At the r²SCAN level, Na2CoSe2 [Ibam] shows a separation of the two highest valence bands in the VBM spin channel of 0.15 eV.

According to r²SCAN+U+rVV10, Cs3TlCo2Br8 [P-3m1] has a separation of the two highest valence bands in the VBM spin channel of 0.19 eV.

According to r²SCAN+U, CoTiO3 [R-3] has a separation of the two highest valence bands in the VBM spin channel of 0.00 eV.

According to r²SCAN, BaLaCuTiO$_6$ [Pmma, No. 51] has a separation of the two highest valence bands in the VBM spin channel of 0.00 eV.

At the r²SCAN+U level, LiPbVCl$_6$ [P312, No. 149] shows a separation of the two highest valence bands in the VBM spin channel of 0.04 eV.

At the r²SCAN level, CaCrPa2O8 [Cmmm] shows a separation of the two highest valence bands in the VBM spin channel of 0.00 eV.

At the r²SCAN+U level, Mn2SiO4 [Pnma] shows a separation of the two highest valence bands in the VBM spin channel of 0.03 eV.

At the r²SCAN+rVV10 level, GdOI [P4/nmm, No. 129] shows a separation of the two highest valence bands in the VBM spin channel of 0.00 eV.

According to r²SCAN+U+rVV10, C$_2$H$_7$Cl$_2$MnNO$_2$ [C2/c, No. 15] has a separation of the two highest valence bands in the VBM spin channel of 0.00 eV.

At the r²SCAN level, Co2CrS4 [Imma] shows a separation of the two highest valence bands in the VBM spin channel of 0.18 eV.

According to r²SCAN+U, CeNi$_2$F$_8$ [C2/m, No. 12] has a separation of the two highest valence bands in the VBM spin channel of 0.28 eV.

According to r²SCAN, CeScO$_2$Se [P4mm, No. 99] has a separation of the two highest valence bands in the VBM spin channel of 1.97 eV.

At the r²SCAN level, La$_2$MnZnAs$_2$O$_2$ [P$\bar{4}$m2, No. 115] shows a separation of the two highest valence bands in the VBM spin channel of 0.00 eV.

At the r²SCAN+rVV10 level, AgPbH$_2$Cl$_8$ [P$\bar{1}$, No. 2] shows a separation of the two highest valence bands in the VBM spin channel of 0.00 eV.

According to r²SCAN+U, AgPbFeF$_6$ [P4$_2$nm, No. 102] has a separation of the two highest valence bands in the VBM spin channel of 0.00 eV.

At the r²SCAN+rVV10 level, (NO$_2$)RhF$_6$ [P2/m, No. 10] shows a separation of the two highest valence bands in the VBM spin channel of 0.46 eV.